{"compound": "Sc2Ir", "space_group": "Fd-3m", "system": "relaxed using the r2SCAN functional", "method": "PBEsol", "average Fermi velocity [×10⁵ m/s]": 1.26}
{"compound": "the gas-phase reaction AsH2(NiPr2) → AsH3 + iPrN=CMe2", "method": "ωB97M-V//PBE0-D3(BJ)", "remark": "not checked against measurements; unsure, as CCSD(T) disagrees", "ΔH^‡(298 K), single step [kJ/mol]": 262.6, "activation Gibbs energy ΔG‡ at 298 K and 1 bar for a single step [kJ/mol]": 262, "activation Gibbs energy ΔG‡ at 500 K and 1 bar for a single step [kJ/mol]": 262, "activation Gibbs energy ΔG‡ at 700 K and 1 bar for a single step [kJ/mol]": 262}
{"compound": "bare α-Al2O3(0001)", "system": "surface Al atom (bonded to 5 O; 0.7 Å below the adsorbate-free surface's top heavy atom) beside reacted SiH2 (split into Si (on O) and 2 × H (on Al)), coverage 0.73 per nm²", "method": "HSE06 ΔSCF on r²SCAN+rVV10 geometries", "remark": "its lab check passed, but had no case like this; other products may be lower", "Al 2p3/2 relative binding energy (substrate line set to zero) [eV]": 0.11}
{"compound": "a-HfO2 on monolayer MoS2", "system": "Hf atom (bonded to 7 O at 2.01 to 2.28 Å and 1 H at 2.27 Å; bonded to the added H; 5.7 Å into the amorphous HfO2 from the interface) at interstitial H (charge +1; 3.7 Å into the amorphous HfO2 from the interface) in a stack", "method": "PBEsol ΔSCF on HSE06+D3(BJ) geometries", "remark": "atoms' shifts narrowly missed their lab check; one small model of the interface; the frozen core made Hf's shifts 21% too large in test molecules", "Hf 4f core-level shift relative to the same atom in the defect-free structure [eV]": 0.41, "Hf 4f core-level shift in the initial-state approximation, with respect to the same atom in the absence of the defect [eV]": 0.41, "final-state contribution to the Hf 4f core-level shift relative to the same atom without the defect [eV]": 0.00}
{"compound": "the aqueous equilibrium [Ti(OH)4(H2O)2] + C6H9N3O2 ⇌ [Ti(C6H8N3O2)(OH)3] + 3 H2O", "system": "ligand, in any protonation state: L-histidinate", "method": "LC-ωPBE-D3(BJ)/SMD//B3LYP-D4 with no outer waters", "remark": "not checked against measurements, and ωB97M-V/SMD's mean absolute error on binding constants is 8.1 log units", "log Keq at 25 °C": 15.6}
{"compound": "gas-phase ion-pair formation e⁻ + Ge(OH)(OtBu) → Ge(OH)⁺ + OtBu⁻ + e⁻", "method": "r²SCAN-D4//ωB97X-D3(BJ)", "remark": "not checked against measurements", "minimum energy thermochemically required for the reaction at 0 K [eV]": 9.15}
{"compound": "β-Si3N4(0001) surface terminated with 6.0 NH2 and 6.0 NH per nm²", "system": "gain peak (mostly the scissor of NH2 bonded to Si) in the infrared difference spectrum (after less before, reacting groups only, field normal to the surface, 20 cm-1 line width) of the step N-H* + Hf(NMe2)4 → N-Hf(NMe2)3* + HNMe2, 1.5 nm² surface cell", "method": "r²SCAN+rVV10", "remark": "not checked against measurements; the product may have lower forms", "IR intensity gain per cell, expressed as a single line of equal peak height [km/mol]": 25}
{"compound": "zinc(II) selenide (ZnSe)", "system": "F at an interstitial site (F_{i})", "method": "r2SCAN", "net atomic charge of F from Bader analysis, defect charge state +1 [e]": -0.69, "net atomic charge of F from Bader analysis, defect charge state -1 [e]": -0.83}